Simulation summary

orthorhombic NiPrGe (Pnma)
functional: r²SCAN
elongation of the crystal's equilibrium form: 1.38
equilibrium morphology flatness: 1.06
percentage of total facet area from the dominant form in the equilibrium morphology: 50 %
average surface energy γ_avg of the Wulff particle: 0.99 J/m²
formation energy E_f of 5 nm NPs: -0.531 eV per atom
Wulff crystal sphericity: 0.90

PdSe (P63/mmc)
functional: r2SCAN+rVV10
remark: with most of the surface rearranged
elongation of the crystal's equilibrium form: 1.07
equilibrium morphology flatness: 1
percentage of total facet area from the dominant form in the equilibrium morphology: 35 %
average surface energy γ_avg of the Wulff particle: 0.727 J/m²
formation energy E_f of 5 nm NPs: -0.206 eV per atom
Wulff crystal sphericity: 0.96

orthorhombic Bi3RhMn (Cmmm)
functional: r²SCAN
elongation of the crystal's equilibrium form: 1.25
equilibrium morphology flatness: 4.746
percentage of total facet area from the dominant form in the equilibrium morphology: 71 %
average surface energy γ_avg of the Wulff particle: 0.26 J/m²
formation energy E_f of 5 nm NPs: -0.079 eV per atom
Wulff crystal sphericity: 0.61

monoclinic Zr4N5 (C2/m)
functional: r²SCAN
elongation of the crystal's equilibrium form: 1.09
equilibrium morphology flatness: 1.03
percentage of total facet area from the dominant form in the equilibrium morphology: 41 %
average surface energy γ_avg of the Wulff particle: 1.392 J/m²
formation energy E_f of 5 nm NPs: -1.686 eV per atom
Wulff crystal sphericity: 0.87

orthorhombic Co2VB4 (Immm)
functional: r²SCAN
elongation of the crystal's equilibrium form: 1.04
equilibrium morphology flatness: 1.01
average surface energy γ_avg of the Wulff particle: 2.675 J/m²
formation energy E_f of 5 nm NPs: -0.342 eV per atom
Wulff crystal sphericity: 0.90

Mn4Fe2Ga3 (P-3m1)
functional: r²SCAN
elongation of the crystal's equilibrium form: 1
equilibrium morphology flatness: 1.05
average surface energy γ_avg of the Wulff particle: 1.50 J/m²
formation energy E_f of 5 nm NPs: 0.032 eV per atom
Wulff crystal sphericity: 0.95

tetragonal Y15C19 (P4/mnc)
functional: r²SCAN
elongation of the crystal's equilibrium form: 1.24
equilibrium morphology flatness: 1
percentage of total facet area from the dominant form in the equilibrium morphology: 41 %
average surface energy γ_avg of the Wulff particle: 1.356 J/m²
formation energy E_f of 5 nm NPs: -0.303 eV per atom
Wulff crystal sphericity: 0.94

orthorhombic RhTaSi (Pnma)
functional: r²SCAN
elongation of the crystal's equilibrium form: 1.01
equilibrium morphology flatness: 1.03
percentage of total facet area from the dominant form in the equilibrium morphology: 41 %
average surface energy γ_avg of the Wulff particle: 2.586 J/m²
formation energy E_f of 5 nm NPs: -0.594 eV per atom
Wulff crystal sphericity: 0.95

monoclinic OsSbTe (P21/c)
functional: r2SCAN+rVV10
elongation of the crystal's equilibrium form: 1
equilibrium morphology flatness: 1.01
percentage of total facet area from the dominant form in the equilibrium morphology: 20 %
average surface energy γ_avg of the Wulff particle: 1.44 J/m²
formation energy E_f of 5 nm NPs: 0.120 eV per atom
Wulff crystal sphericity: 0.94

cubic V3Ti3N (Fd-3m)
functional: r²SCAN
elongation of the crystal's equilibrium form: 1
equilibrium morphology flatness: 1
percentage of total facet area from the dominant form in the equilibrium morphology: 44 %
average surface energy γ_avg of the Wulff particle: 2.207 J/m²
formation energy E_f of 5 nm NPs: -0.319 eV per atom
Wulff crystal sphericity: 0.96

rhombohedral Sn3Bi2Te2S4 (R-3m)
functional: r2SCAN+rVV10
elongation of the crystal's equilibrium form: 1
equilibrium morphology flatness: 2.32
percentage of total facet area from the dominant form in the equilibrium morphology: 50 %
average surface energy γ_avg of the Wulff particle: 0.26 J/m²
formation energy E_f of 5 nm NPs: -0.316 eV per atom
Wulff crystal sphericity: 0.80

tetragonal TlNbHf2 (P4/mmm)
functional: r²SCAN
elongation of the crystal's equilibrium form: 1
equilibrium morphology flatness: 1.19
percentage of total facet area from the dominant form in the equilibrium morphology: 28 %
average surface energy γ_avg of the Wulff particle: 1.726 J/m²
formation energy E_f of 5 nm NPs: 0.241 eV per atom
Wulff crystal sphericity: 0.94

orthorhombic Rh3Ni3Ta2 (Pmmm)
functional: r²SCAN
elongation of the crystal's equilibrium form: 1
equilibrium morphology flatness: 1
average surface energy γ_avg of the Wulff particle: 2.68 J/m²
formation energy E_f of 5 nm NPs: -0.215 eV per atom
Wulff crystal sphericity: 0.94

rhombohedral Bi3Te4 (R-3m)
functional: r2SCAN+rVV10
elongation of the crystal's equilibrium form: 1
equilibrium morphology flatness: 2.09
percentage of total facet area from the dominant form in the equilibrium morphology: 38 %
average surface energy γ_avg of the Wulff particle: 0.282 J/m²
formation energy E_f of 5 nm NPs: -0.104 eV per atom
Wulff crystal sphericity: 0.86

orthorhombic Pd3Na2P3 (Immm)
functional: r²SCAN
elongation of the crystal's equilibrium form: 1.14
equilibrium morphology flatness: 1.131
average surface energy γ_avg of the Wulff particle: 0.67 J/m²
formation energy E_f of 5 nm NPs: -0.454 eV per atom

orthorhombic NbTi3C4 (Cmmm)
functional: r²SCAN
elongation of the crystal's equilibrium form: 1.03
equilibrium morphology flatness: 1
average surface energy γ_avg of the Wulff particle: 1.65 J/m²
formation energy E_f of 5 nm NPs: -0.764 eV per atom
Wulff crystal sphericity: 0.81